Computed values

PBEsol ΔSCF on r2SCAN+rVV10 geometries predicts that an N atom (bonded to 2 C and Si, and to Al of the surface) of intact adsorbed SiMe3(NMe2) on clean amorphous Al2O3 (surface coverage 0.90 nm⁻²) (remark: not checked against measurements; one small patch, and a learned potential made the glass; at best metastable, as a reacted form is lower) has a N 1s core-level shift relative to N bonded to 2 C and one Si in gas-phase SiMe3(NMe2) of 1.71 eV.

r2SCAN+rVV10//rev-vdW-DF2 predicts that CH2 adsorbed on Rh(111) precovered with 1.3 hfac per nm² (1.57 nm² cell, hfac: hexafluoroacetylacetonate) (remark: the same calculation in rev-vdW-DF2 missed its lab check on clean surfaces; the slab's lower magnetic state isn't used) has a formation energy relative to CH4(g) and H2(g) of 0.62 eV.

TASK on r2SCAN geometries gives AlN (P63mc) at a doping level of 1.3×10²¹ cm⁻³ (2.78% substitution of Al by B) (non-SOC calculation, ordered array of neutral impurities, host at its undoped r2SCAN lattice constants) (remark: not checked against measurements) an impurity scattering potential for electrons (rms matrix element times cell volume) at q = 0.63 Å⁻¹ and 0.80 eV from the conduction band edge of 44 eV Å³.

HSE06 predicts that a complex of indium substituting for gallium and a gallium vacancy in β-gallia (space group C2/m) (charge -2, spin 1/2, on the Ga site with 4 O at a mean 1.84 Å and the Ga site with 6 O at a mean 2.00 Å, about Cs symmetry, nucleus: Ga with 4 O at 1.83 to 1.87 Å, 3.23 Å from the atom with the most spin, mean of 2 alike) has an e²qQ/h for ⁶⁹Ga of 15.2 MHz, a quadrupole asymmetry parameter of 0.34 and a spin density integrated over the atom's Voronoi cell of -0.001 electrons.

ωB97M-V/C-PCM//B3LYP-D4 gives the breaking of the Sn-O bond in a cluster model of SnO2, Sn(OH)3-OSn(OH)3, on reaction with F⁻ in the aqueous phase (6 extra explicit H2O, [etchant] = 1 M, incoming ligand coordinates to the metal first) (remark: this method missed its lab check; includes the metal's uptake of water; the metal may hold too few waters; forms with a further bridge, which can be much lower, were left out) a free energy of the Sn–F bond-forming transition state TS1 relative to the isolated reactants at 25 °C of -101.9 kJ mol⁻¹, a Gibbs free energy change from the separated reactants to the bond-intact intermediate bearing a new non-water ligand on the metal center at 25 °C of -166.3 kJ mol⁻¹ and a ΔG of the product complex vs. separated reactants (25 °C) of -150.2 kJ mol⁻¹.

r2SCAN+rVV10 predicts that wurtzite GaN with Mg on 12.5% of the cation sites and Sn on 12.5% of the cation sites (stress-free, one quasi-random Ga36Mg6Sn6N48 cell) has a mean BEC of N perpendicular to c of -2.63 e and a mean c-axis Born effective charge of N of -2.77 e.

optB88-vdW//rev-vdW-DF2 gives the reaction Ni(CH2CHCH2)(Cp)* → Ni(Cp)* + CH2CHCH2* on Ni/Si-terminated NiSi(111) precovered with 1.9 (Cp) per nm² (cell cross-section 1.54 nm^2) (remark: the same calculation in rev-vdW-DF2 missed its lab check on clean surfaces' barriers; the clean surface was searched harder than the layer; DFT didn't follow the whole path; the clean surface's cell may differ in width; it binds differently on the clean surface) a transition-state destabilization relative to the clean surface, both energies referenced to the gas (positive = less stable) of -0.44 eV.

r2SCAN gives a Ga atom (bonded to 5 O; to 4 O without the defect; 2.71 Å from the defect) at interstitial H (charge -1; as a hydroxyl; nearest metals Zn at 2.3 Å, Ga at 2.3 Å, Ga at 2.4 Å, Ga at 2.7 Å and Ga at 3.0 Å) in amorphous Ga-Zn oxide (Ga:Zn = 5:1) (remark: not checked against measurements; a learned potential made the glass; metals trap two of the electrons; includes a lasting rearrangement of the glass; without the cell's charged background, about 0.2 eV higher per unit of positive charge; with the core hole its sign may differ) an initial-state Ga 1s core-level shift (CLS) from the mean Ga binding energy in the defect-free film of 0.03 eV and an initial-state contribution to the Ga 1s binding energy shift, referenced to the same atom with no defect present of -0.24 eV.

ωB97M-V//r2SCAN+rVV10 predicts that the ligand transfer F* + SiCl4 → Cl* + SiFCl3, which hands Cl to a top Zr atom (originally bonded to 5 F and 3 O; already with 1 Cl in place of as many F) on fluorinated m-ZrO2(-111) with 18.0 F/nm² (1.33 nm^2 surface supercell) (remark: not checked against measurements; the product has a lower form; the starting surface has a lower form; the surface is metastable, as it has a lower form) has a reaction energy from the separated reactants to the separated products of 1.19 eV and a desorption energy of the gaseous reaction product of 1.07 eV.

PBEsol ΔSCF on r2SCAN+rVV10 geometries gives an N atom (in a molecule with no bond to the surface; bonded to 2 C and Hf; one of 3 alike) of intact adsorbed HfCp(NMe2)3 on NH2/NH-terminated β-Si3N4(0001) with 6.0 NH2 nm⁻² and 6.0 NH nm⁻² (surface coverage 0.67 nm⁻²) (remark: not checked against measurements) a core-level N 1s binding-energy shift relative to N bonded to 2 C and Hf in gaseous HfCp(NMe2)3, a mean over 3 such atoms of -0.71 eV.

HSE06 on r2SCAN geometries predicts that an O atom (bonded to 1 In and 2 Zn; 3.07 Å from the defect) at an O vacancy (charge +2; the missing O was bonded to 1 In, 1 Ga and 2 Zn; nearest metals Zn at 2.6 Å, In at 2.6 Å, Ga at 2.7 Å, Zn at 2.8 Å and Ga at 3.2 Å) in amorphous oxide with a metal composition of In:Ga:Zn = 1:1:4 (remark: such values missed their lab check; a learned potential made the glass) has a nuclear quadrupole coupling constant C_Q of ¹⁷O of 5.79 MHz.

HSE06 predicts that a complex of calcium substituting for gallium and lithium substituting for gallium in GaN (gallium(III) nitride) (charge -2, spin 1/2, about Cs symmetry, nucleus: N with 2 Ga at 1.90 Å, 1 Li at 2.07 Å and 1 Ca at 2.19 Å, with the most spin) has an atomic p spin population ρp (PAW sphere) of 0.538 electrons.

LAK ΔSCF on r2SCAN geometries predicts that a Ga atom (neighbours O at 1.82, 1.82 and 1.88 Å; H at 1.62 Å; nearest metal Zn at 2.85 Å; 1.62 Å from the defect) at an O vacancy holding one H (charge +1; as H on metal; the missing O was bonded to 1 Ga and 3 Zn; nearest metals Ga at 1.7 Å, Zn at 2.0 Å, Zn at 2.1 Å, Zn at 2.6 Å and Zn at 3.4 Å) in amorphous In-Ga-Zn oxide (In:Ga:Zn = 1:3:6) (remark: not checked against measurements; a learned potential made the glass; without the cell's charged background, about 0.2 eV higher per unit of positive charge) has a core-electron binding energy shift ΔCEBE of Ga 2p from the Ga mean in the defect-free film of 0.05 eV.

ωB97M-V/SMD//B3LYP-D4 gives wet-etch cleavage of the Si–P bond of Si(OH)3–PH2 (Si:P cluster model) by HF2⁻(aq) (3 additional explicit water molecules, 1 M etchant, associative mechanism) (remark: this method missed its lab check) an electronic energy of the product complex relative to the isolated reactants of -145.9 kJ mol⁻¹.

r2SCAN gives a Ga atom (neighbours O at 1.83, 1.90, 2.12 and 2.24 Å; H at 1.58 Å; nearest metal Ga at 2.88 Å; 1.58 Å from the defect) at an O vacancy holding two H (charge +2; as one H on metal and a hydroxyl; the missing O was bonded to 3 Ga; nearest metals Ga at 1.9 Å, Ga at 2.2 Å, Ga at 2.3 Å, In at 3.5 Å and Ga at 3.7 Å) in a-InGaO (In:Ga = 1:5) (remark: not checked against measurements; a learned potential made the glass; without the cell's charged background, about 0.2 eV higher per unit of positive charge; with the core hole its sign may differ) an initial-state Ga 1s core-level shift (CLS) from the mean Ga binding energy in the defect-free film of 0.36 eV and an initial-state contribution to the Ga 1s binding energy shift, referenced to the same atom with no defect present of 0.06 eV.

HSE06 on r2SCAN geometries predicts that a Zn atom (bonded to 5 O; 2.87 Å from the defect) at an O vacancy with one H 4.1 Å away (charge +1; as H on metal; the missing O was bonded to 4 In; the metals nearest to the vacant site are In at 2.2 Å, In at 2.3 Å, In at 2.5 Å, In at 2.7 Å and Zn at 2.9 Å) in a-InZnO (In:Zn = 5:1) (remark: such values missed their lab check; a learned potential made the glass; the sign means little, as η is near 1) has a nuclear quadrupole coupling constant C_Q of ⁶⁷Zn of 25.1 MHz.

r2SCAN on HSE06 geometries gives iridium substituting for titanium in tetragonal strontium titanium oxide (space group I4/mcm) (charge +1, spin 1, about C1 symmetry, nucleus: Ir with 6 O at 1.88 to 1.98 Å, part of the defect and with the most spin) (remark: transition-metal guests' couplings missed their lab check; some of the distortion may be the host's own; the orbital term is left out, and may be large; the isotropic part lacks core polarization; in a test radical the isotropic part was over 25% off the all-electron value) an anisotropic ¹⁹³Ir hyperfine constant b (A∥ = a + 2b) of 8.69 MHz.

LC-ωPBE-D3(BJ)/SMD//B3LYP-D4 gives the aqueous cleavage of the Si-O bond of Si(C6H5)(OH)2-OSiH3 (a cluster model of a low-k film or a silane's monolayer) by H3PO4 (3 further explicit waters, etchant at 1 mol/L, associative path) (remark: this method missed its lab check) a ΔG of the reactant complex vs. separated reactants (25 °C) of 14.6 kJ mol⁻¹, a G(first intermediate, adduct) − G(separated reactants) at 25 °C of 51.0 kJ mol⁻¹, a Gibbs free energy of the second transition state (H transfer) relative to the separated reactants at 25 °C of 60.0 kJ mol⁻¹, a relative free energy at 25 °C of the adduct formed as the second intermediate, with the sum of the isolated reactants set to zero of 55.6 kJ mol⁻¹, a Gibbs free energy of TS3 (Si-O bond cleavage) relative to the separated reactants at 25 °C of 64.2 kJ mol⁻¹ and a ΔG of the product complex vs. separated reactants (25 °C) of 19.0 kJ mol⁻¹.

r2SCAN gives silver at an interstitial site in yttrium aluminum garnet (Y3Al5O12) (remark: the spin is unsure; a lower state may be missing; the guest may have taken a host atom's site) a number of unpaired electrons (q = -1) of 0.0.

PBEsol ΔSCF on r2SCAN+rVV10 geometries gives a surface As atom (bonded to 2 Ga, and to O of the adsorbate; 1.2 Å above the adsorbate-free surface's top heavy atom) beside intact adsorbed O2 on clean GaAs(110) (surface coverage 0.74 nm⁻²) (remark: its lab check passed, but had no case like this; its calibration, in a metal, may not carry over; a bond of the surface opens) a BE(As 3d5/2) relative to E_vac of the surface prior to adsorption (single-line experimental calibration) of 46.49 eV.

HSE06 on r2SCAN geometries predicts that an In atom (bonded to 5 O; 3.56 Å from the defect) at an O vacancy (charge +2; the missing O was bonded to 4 In; nearest metals In at 2.2 Å, In at 2.4 Å, In at 2.5 Å, In at 2.7 Å and In at 3.6 Å) in amorphous oxide with a metal composition of In:Ga:Zn = 4:1:1 (remark: such values missed their lab check, which had only other elements; a learned potential made the glass) has a C_Q(¹¹⁵In) of 155 MHz.

HSE06//r2SCAN+rVV10 gives the removal of one surface atom as MgBr2(g) on initially bare MgO(100), after adsorbing 8.5 HBr per nm² (1.41 nm² cell) (remark: not checked against measurements; a rebuilt layer, which a real surface needn't reach; an upper bound) a removal energy at the easiest site found, with any ligands taken from the surface of 2.80 eV.

r2SCAN predicts that beryllium diffusion via vacancies in AlOs (space group Pm-3m) (Os-site substitutional–vacancy pair, vacancy also on the Os site) (remark: this method missed its lab check; an upper bound) has a Q at fixed vacancy concentration of 2.62 eV.

rev-vdW-DF2 gives an ordered monolayer of the carboxylic acid C7H6O2 (R-COOH → RCOO* + H*, R = phenyl, H* on a surface anion) on bare rutile TiO2(110) (remark: not checked against measurements; sensitive to the slab's thickness; a small difference, which magnifies errors) a ΔE per added molecule (2.61 → 3.49 molecules/nm², ΔE < 0 favorable) of -1.6 eV.

ωB97M-V/SMD//B3LYP-D4 gives the aqueous reaction Zr(OSiH3)2(OH)-OSiH3 + HF (Zr–O cleavage, Zr silicate cluster model) (3 extra explicit H2O, [etchant] = 1 M, incoming ligand coordinates to the metal first) (remark: this method missed its lab check; the change with temperature is unreliable; the metal has fewer neighbors than in many solids, so may react far more easily than its film; the metal may hold too few waters; ωB97M-V's barriers on metals are below measured ones; forms with a further bridge, which can be much lower, were left out) a Gibbs energy of activation at 80 °C taken as the largest increase from the reactants or any preceding minimum of 57.0 kJ mol⁻¹ and a log10 of the per-bond transition state theory rate in s⁻¹ at 80 °C in 1 M etchant of 4.4.

r2SCAN+rVV10 gives the band of the bend of OH bonded to Si (mixed with the Si-O stretch of O bonded to Hf and Si; the lower in wavenumber of 2 such; one mode per cell) at the reacting site after the step Hf-O-H* + SiH(NMe2)3 → Hf-O-SiH(NMe2)2* + HNMe2 (earlier: HfCl4 binds at O-H and loses Cl as HCl, then H2O replaces the grafted group's Cl with OH, releasing HCl (three times)) on hydroxylated α-cristobalite SiO2(101) (single silanols, 4.9 OH/nm²) (supercell cross-section 1.6 nm²) (remark: the product may have lower forms) a participation of the named motion in the band of 37 %.

rev-vdW-DF2//r2SCAN+rVV10 gives the reaction 1/2 I2(g) → I(surface) on initially bare W(110), after adsorbing 10.6 I per nm² (0.85 nm² cell) (remark: r2SCAN+rVV10 missed its lab check; a rebuilt layer, which a real surface needn't reach) an avg. reaction energy, zero to current coverage of -1.34 eV and a mean reaction energy between 7.1 nm⁻² and this coverage of 0.19 eV.

rev-vdW-DF2//r2SCAN+rVV10 gives the removal of one surface atom as H2O(g) on (-111) surface of monoclinic HfO2, bare at first, then loaded with 5.3 HCl per nm² (1.31 nm^2 surface supercell) (remark: not checked against measurements; a rebuilt layer, which a real surface needn't reach; an upper bound) a removal energy at the easiest site found, with any ligands taken from the surface of 1.34 eV.

HSE06 on r2SCAN geometries predicts that an O atom (bonded to 3 In and 1 Zn; 3.11 Å from the defect) at an O vacancy (charge +2; the missing O was bonded to 2 In and 2 Zn; nearest metals Zn at 2.1 Å, In at 2.2 Å, In at 2.3 Å, Zn at 2.4 Å and Zn at 3.2 Å) in amorphous oxide with a metal composition of In:Ga:Zn = 5:1:6 (remark: such values missed their lab check; a learned potential made the glass) has a nuclear quadrupole coupling constant C_Q of ¹⁷O of 2.07 MHz.

r2SCAN+rVV10 gives monoclinic (P21/c) ZrO2 with Ga on 12.5% of the cation sites and compensating vacancies on 3.12% of the O sites (clamped to the polar phase's (001) plane at +2% biaxial strain, in its own lowest orientation, one quasi-random Zr28Ga4O62 cell) a mean bond length at Ga sites of 1.977 Å.

r2SCAN with half a core hole gives an O atom (neighbours Ga at 1.84 Å (which has 4 O), Zn at 1.95 Å (4 O), Ga at 1.96 Å (5 O); 2.96 Å from the defect) at an O vacancy (charge 0; the missing O was bonded to 1 In, 1 Ga and 2 Zn; nearest metals In at 1.4 Å, Zn at 1.8 Å, Zn at 2.6 Å, Ga at 3.0 Å and Ga at 3.6 Å) in amorphous oxide with a metal composition of In:Ga:Zn = 3:1:2 (1 eV broadening, energies calibrated against the measured ZnO peak) (remark: not checked against measurements; a learned potential made the glass) an O K-edge peak absorption cross section (single peak) of 1.38 Mb.

rev-vdW-DF2 gives SiH3Cl(ads) → SiH2Cl(ads) + H(ads) on iPr-amd-precovered (1.3 nm⁻²) Co/Si-terminated CoSi(100) (1.56 nm² cell, iPr-amd: N,N'-diisopropylacetamidinate) (remark: this method missed its lab check on clean surfaces' barriers) a reverse activation energy relative to the separately adsorbed products of 0.58 eV and a transition-state energy relative to the gas-phase reactant of -1.38 eV.